Q: What does HSE06 on r2SCAN geometries give for a Ga atom (bonded to 4 O; 2.82 Å from the defect) at an O vacancy (charge 0; the missing O was bonded to 1 In, 2 Ga and 1 Zn; nearest metals In at 1.6 Å, Zn at 2.0 Å, Ga at 2.3 Å, Ga at 2.5 Å and Ga at 2.8 Å) in glassy InGaZnO4 (remark: such values missed their lab check; a learned potential made the glass)?
A: The C_Q (e²qQ/h) of ⁷¹Ga is 13.7 MHz.